DFT results

AlN (wurtzite), Zn content 16.7% and Si content 16.7% of cation sites (stress-free, one quasi-random Al32Zn8Si8N48 cell) was studied in PBEsol (remark: the same calculation in r2SCAN+rVV10 missed its lab check), where its kt^2 equals 4.6 %.

Within r²SCAN+rVV10, beryllium-doped wurtzite ZnO (8.33% of cation sites) ((0001) film at +1% biaxial strain, one quasi-random Zn44Be4O48 cell) (remark: not checked against measurements) is found to have a kt^2 of 10.0 %.